With PET-OMat-S (machine-learned potential), we obtain for Co2VSi3 (P-4m2) a volume of 13.1 Å³ per atom.